{"compound": "rupture of the Si–N linkage upon OH⁻ attack on Si(NHSiH₃)F₂–NHSiH₃ (a molecular model of silicon nitride) in aqueous media", "system": "3 extra explicit H2O, [etchant] = 1 M, associative pathway", "method": "PBE0-D3(BJ)/SMD//B3LYP-D4", "remark": "this method missed its lab check; in ωB97M-V/SMD it lies below a neighboring minimum, so is no barrier from that side", "Gibbs energy of the third transition state relative to the separated reactants (Si-N breaks and H transfer, 25 °C) [kJ/mol]": 2.3}
{"compound": "NH₃-promoted Si–N hydrolysis of the silicon nitride model cluster Si(NH₂)₃-N(SiH₃)₂ in water", "system": "3 extra explicit H2O, [etchant] = 1 M, associative pathway", "method": "ωB97M-V/SMD//B3LYP-D4", "remark": "this method missed its lab check; in ωB97M-V/SMD it lies below a neighboring minimum, so is no barrier from that side", "Gibbs energy of the third transition state relative to the separated reactants (2 H transfers, 25 °C) [kJ/mol]": 40.8}
{"compound": "Si–O bond cleavage in Si(OH)₂F-OSi(OH)₃ (SiO₂ cluster model) by two HF molecules in aqueous solution", "system": "with 3 extra water molecules treated explicitly, 1 mol L⁻¹ preassembled etchant, via an associative pathway", "method": "r²SCAN-D4/SMD//B3LYP-D4", "remark": "this method missed its lab check; in ωB97M-V/SMD it lies below a neighboring minimum, so is no barrier from that side", "Gibbs energy of the third transition state relative to the separated reactants (Si-O breaks, 25 °C) [kJ/mol]": 29.9}
{"compound": "aqueous Mo-O scission with HF₂⁻ as the etching species (MoO₂(OH)-OMoO₂OH cluster for MoO₃)", "system": "3 additional explicit water molecules, 1 M etchant, pathway in which the metal first binds the incoming group", "method": "ωB97M-V/SMD//B3LYP-D4", "remark": "this method missed its lab check; in ωB97M-V/SMD it lies below a neighboring minimum, so is no barrier from that side; includes the metal's uptake of water; the metal may hold too few waters; forms with a further bridge, which can be much lower, were left out", "Gibbs energy of the third transition state relative to the separated reactants (Mo-O breaks, 25 °C) [kJ/mol]": -7.5}
{"compound": "Ge–O bond breaking by HF(aq) in the oxide of SiGe modeled as a Ge(OH)₂F-OSiH₃ cluster", "system": "3 extra explicit H2O, [etchant] = 1 M, associative pathway", "method": "PBE0-D3(BJ)/SMD//B3LYP-D4", "remark": "this method missed its lab check; in ωB97M-V/SMD it lies below a neighboring minimum, so is no barrier from that side", "Gibbs energy of the third transition state relative to the separated reactants (2 H transfers, 25 °C) [kJ/mol]": 31.6, "Gibbs energy of the fourth transition state relative to the separated reactants (H transfer, 25 °C) [kJ/mol]": 30.8}
{"compound": "the aqueous cleavage of the Ge-Ge bond of Ge(OH)2-Ge on an edge of a ten-atom cage cut from germanium and capped with H, as on a (100) face (a cluster model of germanium) by HF", "system": "3 further explicit waters, etchant at 1 mol/L, associative path", "method": "r²SCAN-D4/SMD//B3LYP-D4", "remark": "this method missed its lab check; in ωB97M-V/SMD it lies below a neighboring minimum, so is no barrier from that side", "Gibbs energy of the third transition state relative to the separated reactants (H transfer, 25 °C) [kJ/mol]": 105.2, "Gibbs energy of the fourth transition state relative to the separated reactants (H transfer, 25 °C) [kJ/mol]": 105.9}
{"compound": "the aqueous cleavage of the Si-Ge bond of Si(GeH3)(OH)2-GeH3 (a cluster model of SiGe) by HF with HCl", "system": "3 further explicit waters, etchant at 1 mol/L, its parts already together, associative path", "method": "LC-ωPBE-D3(BJ)/SMD//B3LYP-D4", "remark": "this method missed its lab check; in ωB97M-V/SMD it lies below a neighboring minimum, so is no barrier from that side", "Gibbs energy of the third transition state relative to the separated reactants (2 H transfers, 25 °C) [kJ/mol]": 74.3}
{"compound": "aqueous Si-O scission with HF₂⁻ as the etching species (Si(OH)F₂-OSiH₃ cluster for SiO₂)", "system": "3 extra explicit H2O, [etchant] = 1 M, associative pathway", "method": "PBE0-D3(BJ)/SMD//B3LYP-D4", "remark": "this method missed its lab check; in ωB97M-V/SMD it lies below a neighboring minimum, so is no barrier from that side", "Gibbs energy of the third transition state relative to the separated reactants (H transfer, 25 °C) [kJ/mol]": 11.5}